compound; space group; system; method; remark; result; experiment
Co4IrPtPd2Si4; I-42m; -; HSE06; -; calculated band gap 0.0 eV; -
(11-20) Ni2AuSn2 surface; P3m1, #156; 8.5 Å film; r²SCAN+rVV10; -; density of states within about 0.2 eV of the Fermi energy 0.564 states/eV per atom; -
NaCuZnSnS4; I-4, #82; -; LDA; -; "hole effective mass (harmonic mean over directions) 0.365 m₀; mixing energy relative to Na2ZnSnS4 and Cu2ZnSnS4 in the I-42m structure 29.00 meV atom⁻¹; modulus of rigidity (Hill average) 17.60 GPa; polycrystalline Young's modulus (Hill) 48.50 GPa; VRH Poisson's ratio 0.378; longitudinal wave velocity of the polycrystalline aggregate 4.786 km/s"; -
(001) Au8In2Ge surface; Immm, #71; 5.9 Å film; r2SCAN; doubtful; workfunction 4.6 eV; -
Pd2B; Pnnm; Cu substituting for Pd, 1 in 16; HISS; -; density of states within about 0.4 eV of the Fermi energy 0.199 states/eV per atom; -
Zr6BiSb; Pm-3, #200; neutral antisite bismuth on the antimony sublattice, 32-atom cell, from the pure elements; LDA; doubtful: it includes the strain energy of another functional's geometry; formation enthalpy 0.6 eV; -
(100) GeSiCSn surface; Pmm2, #25; 12.6 Å film; r2SCAN; -; density of states within about 0.2 eV of the Fermi energy 0.129 states/eV per atom; -
Y2Co12P7; P-6, #174; tantalum on the yttrium site (15-fold site), 1 in 4; r2SCAN; doubtful: the cells may differ in a second way, such as a distortion that only some of them made, so their differences needn't come from the stated change; "a-axis lattice constant 8.885 angstrom; unit-cell parameter c 3.579 angstrom; change in average atomic volume -1.882 %"; -
Mg2Ag3Cd3; P-6m2; Ga substituting for Cd, 1 in 9; r2SCAN; -; density of states within about 0.4 eV of the Fermi energy 0.266 states/eV per atom; -
(010) Al2O3 surface; C2/c, #15; 5.7 Å film; PET-MAD-S 1.6+D3(BJ) (machine-learned potential); -; specific surface energy 2.0 J m-2; Al2O3 (phase not stated): mean surface energy = 0.905 J/m² (polycrystal)
SnSi3As4S4; P1, #1; -; vdW-DF2; doubtful: the cell and its end members may not have kept one structure; mixing energy relative to SiAsS and SnAsS in the P-1 structure 10.02 meV atom⁻¹; -
Ti2SiAs3; P-4m2, #115; tantalum on the titanium site, 1 in 8; optB86b-vdW; -; density of states within about 0.4 eV of the Fermi energy 0.339 states/eV per atom; -
Mg3ZnAl3Ge2; P-62m; (10-10) surface, 11.7 Å film; PET-OMat-S (machine-learned potential); -; specific surface energy 0.7 J m-2; -
Cu3P; P6_3cm, #185; -; WC; doubtful: it includes the strain energy of another functional's geometry; formation energy per atom 0.0 eV per atom; formation enthalpy = -36.2 kcal/mol (298 K)
(001) LaPb surface; I4_1/amd, #141; 16.6 Å film; r2SCAN; -; "mean nearest-neighbour (NN) spacing 3.360 angstrom; extent of the slab's atomic coordinates along the surface normal 14.46 angstrom; shortest interatomic distance 3.358 angstrom"; -
PtV2Te6; C2/m, #12; 2D slab, 1 layer; PBEsol; -; "density of states within about 0.2 eV of the Fermi energy 0.583 states/eV per atom; spin polarization near the Fermi level 47.50 %; largest atomic spin magnetic moment 1.800 Bohr magnetons"; -
HfTi2VSe8; P2/m, #10; 2D slab, 1 layer; rVV10; -; "density of states within about 0.2 eV of the Fermi energy 0.435 states/eV per atom; spin polarization near the Fermi level 76.58 %; largest atomic spin magnetic moment 1.216 Bohr magnetons"; -
LaHfNbN3; P2_1/m, #11; -; PBEsol; -; density of states within about 0.4 eV of the Fermi energy 0.334 states/eV per atom; -
(010) Sr3Al2Si2 surface; Immm, #71; 9.5 Å film; PBEsol; -; workfunction 3.2 eV; -
(100) RbLi2F3 surface; I4/mmm, #139; 5.8 Å film; WC; -; specific surface energy 0.5 J m-2; -
Ti2W2N3; I4/mmm, #139; phosphorus on the nitrogen site (next to 4 Ti and 2 W), 1 in 15; optPBE-vdW; -; density of states within about 0.4 eV of the Fermi energy 0.394 states/eV per atom; -
RhCu3; I4/mmm, #139; -; HISS; -; density of states within about 0.4 eV of the Fermi energy 0.294 states/eV per atom; -
A15 Ta3Au; -; vanadium on the gold site, 25% V; PBEsol; -; density of states within about 0.4 eV of the Fermi energy 0.817 states/eV per atom; -
A15 W3Si; Pm-3n, #223; neutral tungsten vacancy, 32-atom cell, Si-rich; HSE06; doubtful: it includes the strain energy of another functional's geometry; formation enthalpy 1.9 eV; -
SrCuGe; I41md; (110) surface, 7.6 Å film; HSE06; -; density of states within about 0.2 eV of the Fermi energy 0.522 states/eV per atom; -
Hf2TaTiO8; C222, #21; -; HSE06; -; average volume per atom 13 Å3/atom; -
(100) LaMn2SiN surface; Cmcm, #63; 5.7 Å film; N12; not the ground state; "density of states within about 0.2 eV of the Fermi energy 0.897 states/eV per atom; spin polarization near the Fermi level -15.86 %; largest atomic spin magnetic moment 2.072 Bohr magnetons"; -
HRhS2; Pmn2_1, #31; 2D slab, 3 layers; LDA; -; VBM depth below vacuum 5.5 eV; -
ordered Ga0.25Al0.75As; R3m, #160; -; HSE03; -; "calculated largest spacing between adjacent energy levels near the Fermi level 1.756 eV; calculated gap between the highest occupied and lowest unoccupied levels 1.756 eV"; Ga0.25Al0.75As (alloy, F-43m): band gap = 2.0 eV (300 K, indirect, Schottky barrier photoresponse)
BaLaAgS3; P21/m; neutral La vacancy, 24-atom cell, from the pure elements; HSE06; doubtful: it includes the strain energy of another functional's geometry; formation enthalpy 9.5 eV; -
Ba2N2At; C2/c; (010) surface, 8.8 Å film; HSE06; doubtful: this k-mesh is coarse for a metal; conduction band minimum below the vacuum level 1.5 eV; -
W3MoS2Te6; Pmm2, #25; neutral tungsten vacancy (site 3 of 3), 24-atom cell, from the pure elements; rVV10; -; formation enthalpy 1.7 eV; -